Computed values

(Be, Ge)-codoped w-GaN with Be on 25% and Ge on 25% of cation sites, cell and ions relaxed to zero stress, single Ga24Be12Ge12N48 SQS cell | r2SCAN+rVV10 (remark: not checked against measurements) | thickness-extensional coupling factor squared, k_t²: 0.7 %
(Zn, W)-codoped w-GaN with Zn on 37.5% and W on 12.5% of cation sites, cell and ions relaxed to zero stress, single Ga24Zn18W6N48 SQS cell | HSE06 (remark: not checked against measurements) | thickness-extensional coupling factor squared, k_t²: 0.9 %
wurtzite GaN with Li on 8.33% of the cation sites and Ti on 16.7% of the cation sites, stress-free, one quasi-random Ga36Ti8Li4N48 cell | r²SCAN (remark: not checked against measurements) | thickness-extensional coupling factor squared, k_t²: 2.8 %
(Na, B)-codoped w-ZnO with Na on 8.33% and B on 8.33% of cation sites, cell and ions relaxed to zero stress, single Zn40Na4B4O48 SQS cell | LDA (remark: not checked against measurements) | thickness-extensional coupling factor squared, k_t²: 11.3 %
(Be, Si)-codoped w-GaN with Be on 4.17% and Si on 4.17% of cation sites, cell and ions relaxed to zero stress, single Ga44Be2Si2N48 SQS cell | LDA (remark: not checked against measurements) | thickness-extensional coupling factor squared, k_t²: 1.5 %
wz-Zn0.67Mg0.33O with La and compensating vacancies on 4.17% and 2.08% of the cation lattice sites, respectively, cell and ions relaxed to zero stress, single Zn29Mg16La2O48 SQS cell | PBEsol (remark: not checked against measurements) | thickness-extensional coupling factor squared, k_t²: 13.9 %
wurtzite ZnS doped with 4.17% Ca on the cation sites, cell and ions relaxed to zero stress, single Zn46Ca2S48 SQS cell | LDA (remark: not checked against measurements) | thickness-extensional coupling factor squared, k_t²: 0.9 %